Computed values

corundum-type In2S3, p-type conduction by HSE06+SOC => Seebeck coefficient at 900 K and a carrier concentration of 1e+18 cm⁻³ 792 μV/K, Seebeck coefficient at 900 K and a carrier concentration of 1e+19 cm⁻³ 596 μV/K, Seebeck coefficient at 900 K and a carrier concentration of 1e+20 cm⁻³ 399 μV/K, Seebeck coefficient at 900 K and a carrier concentration of 1e+21 cm⁻³ 213 μV/K
InGa7O12 [P-1], electrons by r²SCAN+SOC => Seebeck coefficient at 900 K and a carrier concentration of 1e+18 cm⁻³ -463 μV/K, Seebeck coefficient at 900 K and a carrier concentration of 1e+19 cm⁻³ -268 μV/K, Seebeck coefficient at 900 K and a carrier concentration of 1e+20 cm⁻³ -104 μV/K
BaAg2GeSeS3 [P1, no. 1], p-type conduction by HSE06+SOC => Seebeck coefficient at 900 K and a carrier concentration of 1e+18 cm⁻³ 536 μV/K, Seebeck coefficient at 900 K and a carrier concentration of 1e+19 cm⁻³ 339 μV/K, Seebeck coefficient at 900 K and a carrier concentration of 1e+20 cm⁻³ 158 μV/K
SrNiTeO6 [P312, no. 149], p-type conduction by r²SCAN+U+SOC (remark: The holes are so heavy that they may hop rather than move in bands, which the calculation assumes) => Seebeck coefficient at 900 K and a carrier concentration of 1e+18 cm⁻³ 864 μV/K, Seebeck coefficient at 900 K and a carrier concentration of 1e+19 cm⁻³ 666 μV/K, Seebeck coefficient at 900 K and a carrier concentration of 1e+20 cm⁻³ 468 μV/K, Seebeck coefficient at 900 K and a carrier concentration of 1e+21 cm⁻³ 271 μV/K
chalcopyrite ZnSnN2, p-type conduction by HSE06+SOC => Seebeck coefficient at 900 K and a carrier concentration of 1e+18 cm⁻³ 753 μV/K, Seebeck coefficient at 900 K and a carrier concentration of 1e+19 cm⁻³ 563 μV/K, Seebeck coefficient at 900 K and a carrier concentration of 1e+20 cm⁻³ 366 μV/K, Seebeck coefficient at 900 K and a carrier concentration of 1e+21 cm⁻³ 180 μV/K
WO2F2 [Cmcm], holes by r²SCAN+SOC => Seebeck coefficient at 900 K and a carrier concentration of 1e+18 cm⁻³ 756 μV/K, Seebeck coefficient at 900 K and a carrier concentration of 1e+19 cm⁻³ 558 μV/K, Seebeck coefficient at 900 K and a carrier concentration of 1e+20 cm⁻³ 359 μV/K, Seebeck coefficient at 900 K and a carrier concentration of 1e+21 cm⁻³ 162 μV/K
Sr2AlSbO6 [Fm-3m, no. 225], conduction electrons by HSE06+SOC => Seebeck coefficient at 900 K and a carrier concentration of 1e+18 cm⁻³ -491 μV/K, Seebeck coefficient at 900 K and a carrier concentration of 1e+19 cm⁻³ -295 μV/K, Seebeck coefficient at 900 K and a carrier concentration of 1e+20 cm⁻³ -123 μV/K
AgBiZnO4 [Imma, no. 74], p-type conduction by r²SCAN+SOC (remark: The undoped crystal's own electrons and holes change the coefficient by 10 μV/K or more up to 10²¹ per cm³ at 300 K, up to 10²¹ at 600 K and up to 10²¹ at 900 K, and the second set's often at heavier doping and lower temperature too. Those values, of which some even have their sign reversed, hang on the overlap, and on giving electrons and holes the same relaxation time. r2SCAN can close a real gap. HSE06 gives these bands a gap of 0.37 eV; The holes are so heavy that they may hop rather than move in bands, which the calculation assumes) => Seebeck coefficient at 900 K and a carrier concentration of 1e+18 cm⁻³ -69 μV/K, Seebeck coefficient at 900 K and a carrier concentration of 1e+19 cm⁻³ -69 μV/K, Seebeck coefficient at 900 K and a carrier concentration of 1e+20 cm⁻³ -67 μV/K, Seebeck coefficient at 900 K and a carrier concentration of 1e+21 cm⁻³ -32 μV/K
AlVO4 [C222_1, no. 20], conduction electrons by r²SCAN+SOC => Seebeck coefficient at 900 K and a carrier concentration of 1e+18 cm⁻³ -847 μV/K, Seebeck coefficient at 900 K and a carrier concentration of 1e+19 cm⁻³ -648 μV/K, Seebeck coefficient at 900 K and a carrier concentration of 1e+20 cm⁻³ -450 μV/K, Seebeck coefficient at 900 K and a carrier concentration of 1e+21 cm⁻³ -251 μV/K
Y2RhSbO7 [Imma, no. 74], p-type conduction by r²SCAN+SOC => Seebeck coefficient at 900 K and a carrier concentration of 1e+18 cm⁻³ 698 μV/K, Seebeck coefficient at 900 K and a carrier concentration of 1e+19 cm⁻³ 506 μV/K, Seebeck coefficient at 900 K and a carrier concentration of 1e+20 cm⁻³ 309 μV/K, Seebeck coefficient at 900 K and a carrier concentration of 1e+21 cm⁻³ 122 μV/K
K3VO3S [P2_1/m, no. 11], conduction electrons by HSE06+SOC (remark: The electrons are so heavy that they may hop rather than move in bands, which the calculation assumes) => Seebeck coefficient at 900 K and a carrier concentration of 1e+18 cm⁻³ -823 μV/K, Seebeck coefficient at 900 K and a carrier concentration of 1e+19 cm⁻³ -625 μV/K, Seebeck coefficient at 900 K and a carrier concentration of 1e+20 cm⁻³ -426 μV/K, Seebeck coefficient at 900 K and a carrier concentration of 1e+21 cm⁻³ -227 μV/K
RbBO2 [R-3c, no. 167], p-type conduction by r²SCAN+SOC (remark: The holes are so heavy that they may hop rather than move in bands, which the calculation assumes) => Seebeck coefficient at 900 K and a carrier concentration of 1e+18 cm⁻³ 803 μV/K, Seebeck coefficient at 900 K and a carrier concentration of 1e+19 cm⁻³ 604 μV/K, Seebeck coefficient at 900 K and a carrier concentration of 1e+20 cm⁻³ 406 μV/K, Seebeck coefficient at 900 K and a carrier concentration of 1e+21 cm⁻³ 202 μV/K
NH4La(SO4)2 [P21/m], holes by r²SCAN+SOC (remark: The holes are so heavy that they may hop rather than move in bands, which the calculation assumes) => Seebeck coefficient at 900 K and a carrier concentration of 1e+18 cm⁻³ 890 μV/K, Seebeck coefficient at 900 K and a carrier concentration of 1e+19 cm⁻³ 692 μV/K, Seebeck coefficient at 900 K and a carrier concentration of 1e+20 cm⁻³ 494 μV/K, Seebeck coefficient at 900 K and a carrier concentration of 1e+21 cm⁻³ 296 μV/K
Nd2O2(CN2) [P-3m1, no. 164], conduction electrons by r²SCAN+SOC => Seebeck coefficient at 900 K and a carrier concentration of 1e+18 cm⁻³ -745 μV/K, Seebeck coefficient at 900 K and a carrier concentration of 1e+19 cm⁻³ -546 μV/K, Seebeck coefficient at 900 K and a carrier concentration of 1e+20 cm⁻³ -349 μV/K, Seebeck coefficient at 900 K and a carrier concentration of 1e+21 cm⁻³ -156 μV/K
BaSnGe3O9 [P-6c2, no. 188], p-type conduction by HSE06+SOC => Seebeck coefficient at 900 K and a carrier concentration of 1e+18 cm⁻³ 806 μV/K, Seebeck coefficient at 900 K and a carrier concentration of 1e+19 cm⁻³ 608 μV/K, Seebeck coefficient at 900 K and a carrier concentration of 1e+20 cm⁻³ 410 μV/K, Seebeck coefficient at 900 K and a carrier concentration of 1e+21 cm⁻³ 210 μV/K
AlB2-type HfB2, conduction electrons by r²SCAN+SOC (remark: The undoped crystal's own electrons and holes change the coefficient by 10 μV/K or more up to 10²¹ per cm³ at 300 K, up to 10²¹ at 600 K and up to 10²¹ at 900 K, and the second set's often at heavier doping and lower temperature too. Those values hang on the overlap, and on giving electrons and holes the same relaxation time. r2SCAN can close a real gap. HSE06 gives these bands no gap) => Seebeck coefficient at 900 K and a carrier concentration of 1e+18 cm⁻³ -32 μV/K, Seebeck coefficient at 900 K and a carrier concentration of 1e+19 cm⁻³ -32 μV/K, Seebeck coefficient at 900 K and a carrier concentration of 1e+20 cm⁻³ -32 μV/K, Seebeck coefficient at 900 K and a carrier concentration of 1e+21 cm⁻³ -28 μV/K
Ta2O5 [Pmma, no. 51], p-type conduction by r²SCAN+SOC => Seebeck coefficient at 900 K and a carrier concentration of 1e+18 cm⁻³ 752 μV/K, Seebeck coefficient at 900 K and a carrier concentration of 1e+19 cm⁻³ 554 μV/K, Seebeck coefficient at 900 K and a carrier concentration of 1e+20 cm⁻³ 358 μV/K, Seebeck coefficient at 900 K and a carrier concentration of 1e+21 cm⁻³ 178 μV/K
Ca3SiO4Br2 [P-1, no. 2], conduction electrons by r²SCAN+SOC => Seebeck coefficient at 900 K and a carrier concentration of 1e+18 cm⁻³ -525 μV/K, Seebeck coefficient at 900 K and a carrier concentration of 1e+19 cm⁻³ -328 μV/K, Seebeck coefficient at 900 K and a carrier concentration of 1e+20 cm⁻³ -150 μV/K
SrP3 [C2/m, no. 12], p-type conduction by HSE06+SOC => Seebeck coefficient at 900 K and a carrier concentration of 1e+18 cm⁻³ 485 μV/K, Seebeck coefficient at 900 K and a carrier concentration of 1e+19 cm⁻³ 468 μV/K, Seebeck coefficient at 900 K and a carrier concentration of 1e+20 cm⁻³ 272 μV/K, Seebeck coefficient at 900 K and a carrier concentration of 1e+21 cm⁻³ 75 μV/K
La3Zn3Ge2SbO14 [P321], holes by r²SCAN+SOC (remark: The holes are so heavy that they may hop rather than move in bands, which the calculation assumes) => Seebeck coefficient at 900 K and a carrier concentration of 1e+18 cm⁻³ 835 μV/K, Seebeck coefficient at 900 K and a carrier concentration of 1e+19 cm⁻³ 637 μV/K, Seebeck coefficient at 900 K and a carrier concentration of 1e+20 cm⁻³ 439 μV/K, Seebeck coefficient at 900 K and a carrier concentration of 1e+21 cm⁻³ 241 μV/K
CuGa3P2Se2 [P-4m2, no. 115], p-type conduction by HSE06+SOC => Seebeck coefficient at 900 K and a carrier concentration of 1e+18 cm⁻³ 704 μV/K, Seebeck coefficient at 900 K and a carrier concentration of 1e+19 cm⁻³ 507 μV/K, Seebeck coefficient at 900 K and a carrier concentration of 1e+20 cm⁻³ 313 μV/K, Seebeck coefficient at 900 K and a carrier concentration of 1e+21 cm⁻³ 142 μV/K
ordered CuGa0.5Al0.5SeS [C2, no. 5], p-type conduction by HSE06+SOC => Seebeck coefficient at 900 K and a carrier concentration of 1e+18 cm⁻³ 752 μV/K, Seebeck coefficient at 900 K and a carrier concentration of 1e+19 cm⁻³ 554 μV/K, Seebeck coefficient at 900 K and a carrier concentration of 1e+20 cm⁻³ 359 μV/K, Seebeck coefficient at 900 K and a carrier concentration of 1e+21 cm⁻³ 184 μV/K
Cs2PbCl6 [Fm-3m, no. 225], p-type conduction by r²SCAN+SOC => Seebeck coefficient at 900 K and a carrier concentration of 1e+18 cm⁻³ 844 μV/K, Seebeck coefficient at 900 K and a carrier concentration of 1e+19 cm⁻³ 648 μV/K, Seebeck coefficient at 900 K and a carrier concentration of 1e+20 cm⁻³ 449 μV/K, Seebeck coefficient at 900 K and a carrier concentration of 1e+21 cm⁻³ 253 μV/K
LiScGeO4 [Pnma, no. 62], p-type conduction by HSE06+SOC => Seebeck coefficient at 900 K and a carrier concentration of 1e+18 cm⁻³ 812 μV/K, Seebeck coefficient at 900 K and a carrier concentration of 1e+19 cm⁻³ 614 μV/K, Seebeck coefficient at 900 K and a carrier concentration of 1e+20 cm⁻³ 416 μV/K, Seebeck coefficient at 900 K and a carrier concentration of 1e+21 cm⁻³ 220 μV/K
BaLaAlO4 [P2_12_12_1, no. 19], p-type conduction by HSE06+SOC => Seebeck coefficient at 900 K and a carrier concentration of 1e+18 cm⁻³ 838 μV/K, Seebeck coefficient at 900 K and a carrier concentration of 1e+19 cm⁻³ 640 μV/K, Seebeck coefficient at 900 K and a carrier concentration of 1e+20 cm⁻³ 441 μV/K, Seebeck coefficient at 900 K and a carrier concentration of 1e+21 cm⁻³ 244 μV/K
As2Se3 [P-3m1, no. 164], p-type conduction by r²SCAN+SOC (remark: The undoped crystal's own electrons and holes change the coefficient by 10 μV/K or more up to 10¹⁸ per cm³ at 600 K and up to 10¹⁹ at 900 K, and the second set's often at heavier doping and lower temperature too. Those values, of which some even have their sign reversed, hang on the gap, and on giving electrons and holes the same relaxation time. r2SCAN usually makes a gap too narrow. HSE06 gives these bands a gap of 0.83 eV) => Seebeck coefficient at 900 K and a carrier concentration of 1e+18 cm⁻³ -44 μV/K, Seebeck coefficient at 900 K and a carrier concentration of 1e+19 cm⁻³ 357 μV/K, Seebeck coefficient at 900 K and a carrier concentration of 1e+20 cm⁻³ 341 μV/K, Seebeck coefficient at 900 K and a carrier concentration of 1e+21 cm⁻³ 158 μV/K
Rb3Nb(O2)4 [I-42m, no. 121], p-type conduction by r²SCAN+SOC (remark: The holes are so heavy that they may hop rather than move in bands, which the calculation assumes) => Seebeck coefficient at 900 K and a carrier concentration of 1e+18 cm⁻³ 829 μV/K, Seebeck coefficient at 900 K and a carrier concentration of 1e+19 cm⁻³ 630 μV/K, Seebeck coefficient at 900 K and a carrier concentration of 1e+20 cm⁻³ 432 μV/K, Seebeck coefficient at 900 K and a carrier concentration of 1e+21 cm⁻³ 232 μV/K
Cu2HgSiSe4 [Pmn21], holes by HSE06+SOC => Seebeck coefficient at 900 K and a carrier concentration of 1e+18 cm⁻³ 660 μV/K, Seebeck coefficient at 900 K and a carrier concentration of 1e+19 cm⁻³ 490 μV/K, Seebeck coefficient at 900 K and a carrier concentration of 1e+20 cm⁻³ 299 μV/K, Seebeck coefficient at 900 K and a carrier concentration of 1e+21 cm⁻³ 136 μV/K
Sr7W4O19 [C2/m, no. 12], p-type conduction by r²SCAN+SOC (remark: The holes are so heavy that they may hop rather than move in bands, which the calculation assumes) => Seebeck coefficient at 900 K and a carrier concentration of 1e+18 cm⁻³ 860 μV/K, Seebeck coefficient at 900 K and a carrier concentration of 1e+19 cm⁻³ 662 μV/K, Seebeck coefficient at 900 K and a carrier concentration of 1e+20 cm⁻³ 464 μV/K, Seebeck coefficient at 900 K and a carrier concentration of 1e+21 cm⁻³ 265 μV/K
SrBiGaO4 [Cmcm, no. 63], conduction electrons by r²SCAN+SOC => Seebeck coefficient at 900 K and a carrier concentration of 1e+18 cm⁻³ -606 μV/K, Seebeck coefficient at 900 K and a carrier concentration of 1e+19 cm⁻³ -409 μV/K, Seebeck coefficient at 900 K and a carrier concentration of 1e+20 cm⁻³ -220 μV/K, Seebeck coefficient at 900 K and a carrier concentration of 1e+21 cm⁻³ -86 μV/K
Al4GeO8 [C2/m, no. 12], conduction electrons by HSE06+SOC => Seebeck coefficient at 900 K and a carrier concentration of 1e+18 cm⁻³ -526 μV/K, Seebeck coefficient at 900 K and a carrier concentration of 1e+19 cm⁻³ -329 μV/K, Seebeck coefficient at 900 K and a carrier concentration of 1e+20 cm⁻³ -149 μV/K
Bi2Te2Se [P2_1/m, no. 11], conduction electrons by HSE06+SOC => Seebeck coefficient at 900 K and a carrier concentration of 1e+18 cm⁻³ -141 μV/K, Seebeck coefficient at 900 K and a carrier concentration of 1e+19 cm⁻³ -151 μV/K, Seebeck coefficient at 900 K and a carrier concentration of 1e+20 cm⁻³ -190 μV/K, Seebeck coefficient at 900 K and a carrier concentration of 1e+21 cm⁻³ -73 μV/K